Computed values

* Bi$_{2}$SeS$_{2}$ (R-3m, rhombohedral): r2SCAN+D4 ρ$_{calc}$ 6.80 g/cm3, E$_{hull}$ (compound itself excluded from the hull) 42 meV/atom
* ErCu3S3 (R-3): HSE06 ρ$_{calc}$ 6.13 g/cm3, E$_{hull}$ (compound itself excluded from the hull) -11 meV/atom [observed: ErCu3S3 (trigonal, P-3): density = 6.2 g/cm³ (direct density measurement)]
* MoZnSr$_{2}$O$_{6}$ (P2$_{1}$/c, monoclinic): r2SCAN ρ$_{calc}$ 5.78 g/cm3, E$_{hull}$ (compound itself excluded from the hull) 2 meV/atom, atomisation energy per atom 5.37 eV atom⁻¹
* zinc tin diarsenide (ZnSnAs$_{2}$) (R3m, rhombohedral): r2SCAN+rVV10 ρ$_{calc}$ 5.55 g/cm3, E$_{hull}$ (compound itself excluded from the hull) 41 meV/atom, atomisation energy per atom 3.03 eV atom⁻¹, total DOS at the Fermi energy 0.02 per eV per atom [observed: ZnSnAs2 (chalcopyrite, I-42d): density = 5.53 g/cm³ (pycnometric)]
* ordered Ge$_{0.125}$Si$_{0.875}$O$_{2}$ (Immm, orthorhombic): r2SCAN ρ$_{calc}$ 4.56 g/cm3, E$_{hull}$ (compound itself excluded from the hull) 136 meV/atom, atomisation energy per atom 6.15 eV atom⁻¹
* NbGe2 (P6222): r2SCAN ρ$_{calc}$ 8.15 g/cm3, E$_{hull}$ (compound itself excluded from the hull) -35 meV/atom, atomisation energy per atom 5.05 eV atom⁻¹, total DOS at the Fermi energy 0.47 per eV per atom [observed: density = 8.295 g/cm³ (CrSi2 type, X-ray density)]
* NaSbF6 (Fm-3m): r2SCAN+rVV10 ρ$_{calc}$ 3.05 g/cm3, E$_{hull}$ (compound itself excluded from the hull) 21 meV/atom, atomisation energy per atom 3.89 eV atom⁻¹
* MnRh36Sn23 (R3): r2SCAN ρ$_{calc}$ 10.15 g/cm3, E$_{hull}$ (compound itself excluded from the hull) 94 meV/atom, atomisation energy per atom 4.90 eV atom⁻¹, total DOS at the Fermi energy 0.34 per eV per atom